Simulation summary

monoclinic InAl₃P₃Sb in No. 8
functional: DFT-r2SCAN
a-axis length: 7.021 Å
lattice parameter b: 4.058 Å
c-axis lattice parameter: 13.40 Å
calculated density: 3.571 g/cm³
mean nearest-neighbour (NN) spacing: 2.435 Å
average distance from Al to its 4 nearest neighbors: 2.485 Å

orthorhombic In₃AlP₂As₂ in No. 38, nitrogen substituting for arsenic, 1 out of 8
functional: PET-OMat-S (machine-learned potential)
substitution energy E_sub: 0.79 eV

rhombohedral TiF in No. 166, sheet, 2L
functional: r²SCAN+D3(BJ)
energy of cleavage: 0.47 J/m²

monoclinic Ba₂AgCu in No. 11, (010) facet, 6.9 Å thick
functional: DFT-PBEsol
theoretical band gap: 0.00 eV